DFT results

With r2SCAN+rVV10, we obtain for β-Mo$_{2}$N(001)/TiO$_{2}$(100) [P4$_{2}$/mnm] (remark: this method failed a lab check: work of separation) an ideal work of separation (W$_{sep}$) of 1.82 J m⁻². With r2SCAN+rVV10, we obtain for rock-salt KH(100)/rhombohedral InGaZnO$_{4}$(11$\bar{2}$0) an ideal work of separation (W$_{sep}$) of 1.08 J m⁻², a closest atomic contact across the interface of 1.69 Å and an interfacial dipole energy of -2.36 eV. With a dielectric-dependent hybrid with spin–orbit coupling, we obtain for AgNbO$_{3}$/Ba$_{0.5}$Sr$_{0.5}$Zr$_{0.25}$Hf$_{0.75}$O$_{3}$ on PrScO$_{3}$(001) (remark: this method failed a lab check: barrier for electrons) a band offset CBM(second layer) − CBM(first layer) of 2.52 eV. Calculations on P63/mmc Ta2AlC(0001) on Fm-3m Li3Sb(111) with r2SCAN+rVV10 with HSE06 band edges (remark: this method failed a lab check: a barrier's change between two metals on one substrate) yield an electron injection barrier of 0.0371 eV and a hole injection barrier of 0.991 eV. Calculations on the Hf$_{3}$Pt–ZrO$_{2}$ interface with r2SCAN meta-GGA (remark: a learned potential made the glass; this method failed a lab check: effective work function on HfO₂) yield an effective metal work function of 3.67 eV. With r2SCAN+rVV10 with HSE06 band edges, we obtain for monolayer SnSe$_{2}$ stacked on monolayer HfNBr a band offset CBM(top layer) − CBM(bottom layer) of -1.04 eV. With r2SCAN meta-GGA, we obtain for TiRu$_{6}$Si$_{5}$ (010) (space group No. 65) a work function φ of 4.92 eV. Calculations on La$_{2}$H$_{4}$Br (space group No. 166) with r2SCAN+rVV10 yield a formation energy per atom of -1.02 eV atom⁻¹. With r2SCAN+rVV10, we obtain for aragonite-type NdBO$_{3}$(011)/hexagonal MoS$_{2}$(0001) an ideal work of separation (W$_{sep}$) of 0.463 J m⁻², a closest atomic contact across the interface of 3.16 Å and an interfacial dipole energy of -0.261 eV. With r2SCAN+rVV10, we obtain for the interface between Bi(0001) and MoN(10$\bar{1}$1) (δ-MoN structure) a separation work of 1.25 J m⁻², a wetting angle θ of 0 ° and an interface spacing of 2.39 Å. Calculations on P-3m1 NiTe2(0001) on P42/mnm SnO2(110), fit 2 with r2SCAN+rVV10 (remark: this method failed a lab check: work of separation) yield an ideal work of separation (W$_{sep}$) of 0.702 J m⁻². With r2SCAN+rVV10 with HSE06 band edges, we obtain for TiN(001) on ScPO4(100) (zircon structure) an electron injection barrier of 1.14 eV.